With r2SCAN meta-GGA, we obtain for an O interstitial (O(i)) in eta-carbide Ti3NiAl2C a binding energy of one added O atom of 5.05 eV, a volume that one added O atom takes up of 0.3 Å³ and a change of the cell's net moment with one O atom added of 0.00 μB.